Calculated properties

Task: estimate the PBEsol result for La2CdPbO4Br2 (space group No. 38).
Answer: electron band mass 0.90 m₀

Q: What does r2SCAN+D3(BJ) give for SnPt3S8 (space group No. 12)?
A: The electron band mass is 0.44 m₀.

Task: estimate the r²SCAN result for AuGeTaO5 (space group No. 15).
Answer: electron band mass 0.57 m₀

Q: What does r²SCAN give for Cs2GeCl4Br2 (space group No. 139)?
A: The electron band mass is 0.59 m₀.

Q: What does r2SCAN+rVV10 give for BiScSeTe2 (space group No. 166)?
A: The electron band mass is 0.20 m₀.

Q: What does rVV10 give for CdSn2IBr5 (space group No. 8)?
A: The electron band mass is 0.46 m₀.

Task: estimate the PBEsol result for BeZn4S4Se (space group No. 44).
Answer: electron band mass 0.19 m₀

Q: What does LDA give for ordered CdSiP1.5Sb0.5 (space group No. 5)?
A: The electron band mass is 0.20 m₀.

Q: What does PBEsol give for Mg2CdZn3Te6 (space group No. 156)?
A: The electron band mass is 0.10 m₀.

Task: estimate the r²SCAN result for Ca3S2Se (space group No. 164).
Answer: electron band mass 0.42 m₀

Task: estimate the r2SCAN+D3(BJ) result for Al2Se2S (space group Cm) (remark: doubtful).
Answer: electron band mass 0.38 m₀

Q: What does HISS give for ordered Sn0.8Ge0.2Te (space group No. 79)?
A: The electron band mass is 0.21 m₀.

Q: What does rMS-RPBEl give for In3Al2NP4 (space group Imm2)?
A: The electron band mass is 0.13 m₀.

Q: What does r²SCAN give for BaSrGe (space group No. 216)?
A: The electron band mass is 1.10 m₀.

Task: estimate the r2SCAN+D3(BJ)-ATM result for CaGa4P4S (space group No. 160).
Answer: electron band mass 0.18 m₀

Task: estimate the PBEsol result for Rb2YGaBr6 (space group No. 148) (remark: doubtful).
Answer: electron band mass 0.79 m₀

Q: What does LDA give for Li2AgCl3 (space group No. 71)?
A: The electron band mass is 0.42 m₀.

Q: What does PBEsol give for Ca4Nb2O9 (space group No. 176)?
A: The electron band mass is 1.85 m₀.

Q: What does PBEsol give for Bi4Se3O4 (space group No. 38)?
A: The electron band mass is 0.37 m₀.

Q: What does PBEsol give for InAsO4 (space group No. 63)?
A: The electron band mass is 0.28 m₀.

Task: estimate the LDA result for ordered LiBa0.25Sr0.75P (space group No. 12) (remark: doubtful).
Answer: electron band mass 0.44 m₀

Q: What does PBEsol give for Al2CS (space group No. 122)?
A: The electron band mass is 0.32 m₀.

Task: estimate the r²SCAN result for Rb2HfCl2I4 (space group No. 12) (remark: doubtful).
Answer: electron band mass 1.50 m₀

Q: What does PBEsol give for Cs5H4F (space group No. 166) (remark: doubtful)?
A: The electron band mass is 0.55 m₀.

Q: What does N12 give for ordered Cd0.125Zn0.875S0.625Se0.375 (space group No. 156)?
A: The electron band mass is 0.17 m₀.

Task: estimate the r²SCAN result for Cd6Te5Se (space group No. 8).
Answer: electron band mass 0.09 m₀

Task: estimate the vdW-DF-cx result for ordered In0.4Ga0.2Al0.4P (space group No. 119).
Answer: electron band mass 0.24 m₀

Q: What does PBEsol+SOC give for Mo3S3SeTe2 (space group No. 8) (remark: doubtful)?
A: The electron band mass is 0.76 m₀.

Q: What does r²SCAN give for Al2PNbO8 (space group No. 65)?
A: The electron band mass is 1.06 m₀.

Task: estimate the HSE06 result for InGa2B2As5 (space group R3m) (remark: doubtful: the gap is so narrow that the bands may be inverted).
Answer: electron band mass 0.08 m₀

Q: What does PBEsol give for YZnAsO (space group R-3m)?
A: The electron band mass is 0.34 m₀.

Task: estimate the PBEsol result for TiSi2C3 (space group No. 156) (remark: doubtful).
Answer: electron band mass 1.00 m₀